DFT results

Task: estimate the DFT (r2SCAN) result for the (102) AsCLa3 surface (Pnma, orthorhombic).
Answer: surface energy 0.73 J/m²

Task: estimate the r²SCAN+rVV10 result for the (211) BiGa15Sb16 surface (I-43m, cubic).
Answer: surface energy 0.72 J/m²

Q: What does DFT (r2SCAN) give for the (001) SiTiY surface (P4/nmm, tetragonal)?
A: The surface energy is 0.83 J/m².

Q: What does DFT (r2SCAN) give for the (001) surface of KLi2Ti4Si8O24 (P-1)?
A: The surface energy is 0.03 J/m².

Task: estimate the DFT (r2SCAN) result for the (311) AlBeCo2 surface (Fm-3m, cubic) (without spin polarization).
Answer: surface energy 3.06 J/m²

Q: What does vdW-DF3-opt2 give for the (001) S2Ta3Ti surface (P4/nmm, tetragonal)?
A: The surface energy is 0.31 J/m².

Q: What does DFT (r2SCAN) give for the (11-20) BeHfN2 surface (P3m1, trigonal)?
A: The surface energy is 1.57 J/m².

Q: What does DFT (r2SCAN) give for the (001) AlFeMn2 surface (Imm2, orthorhombic)?
A: The surface energy is 1.96 J/m².